Calculated properties

HSE06 ΔSCF on r2SCAN+rVV10 geometries gives an N atom (bonded to 2 C and Si) of intact adsorbed SiH3(NiPr2) on β-Si3N4 (0001) surface without adsorbates (adsorbed at a surface density of 0.67 × 10¹⁴ per cm²) (remark: not checked against measurements; the surface is metastable, as it has a lower form; at best metastable, as a reacted form is lower) a N 1s photoelectron binding-energy shift ΔEb, taking N bonded to 2 C and Si in gaseous SiH3(NiPr2) as zero of 1.21 eV. r2SCAN on r2SCAN+rVV10 geometries predicts that a surface Pd atom (bonded to H and 9 Pd; level with the adsorbate-free surface's top heavy atom; one of 5 alike) beside reacted SiH2Cl2 (split into Cl2Si (on Pd) and 2 × H (on Pd)) on bare Pd(111) surface (adsorbed at a surface density of 0.95 × 10¹⁴ per cm²) (remark: other products may be lower) has an atoms-in-molecules (AIM) charge on Pd in the ground state of 0.01 e, a QTAIM charge of Pd in the presence of the core hole, including the hole's charge of 0.19 e and an initial-state ΔBE(Pd 3d5/2) range across like atoms (max − min) of 0.10 eV. r2SCAN+rVV10 gives m-WO3(001), clean before modification, with 0.9 O nm⁻² converted to 2 Cl each (cell area 1.08 nm²) (remark: from a provisional projection) a mean ICOHP of the intact W–O back bonds before modification, for surface W bonded to 1 Cl of the added atoms of -6.62 eV and a final-state average ICOHP of the unbroken back bonds to O of surface W atoms having 1 added Cl neighbours of -6.85 eV. HSE06 + a hydrogenic model with r2SCAN's band mass gives S incorporated on the P sublattice in InAl3P4 (#215) (alloy with an ordered atomic arrangement) (remark: the host's gap may be too narrow; this method missed its lab check) a trap level Et − Ev (+/0) of 2.32 eV and a trap depth Ec − Et (+/0) of 0.08 eV.